Computed values

compound & space group & system & method & result \\
\hline
HgCd$_{4}$S$_{5}$ & R3m & Zn$_\text{i}$ & r²SCAN+rVV10 & single-Zn insertion potential -0.28 V; partial atomic volume of a single added Zn atom 8.8 Å³; change in total magnetic moment of the cell on adding one Zn atom 0.00 μB \\
ZrTe2 & P-3m1 & - & vdW-DF3-opt2 & mean atomic volume 29.5 Å³/atom \\
Pd$_{4}$SnSb & Pnma & neutral Vac$_\text{Sb}$ & r²SCAN & change in total cell magnetization due to one vacancy 0.00 μB \\
Y$_{6}$Al$_{2}$SiS$_{14}$ & P3 & - & r²SCAN & shear modulus μ 33 GPa; Young's modulus E 85 GPa \\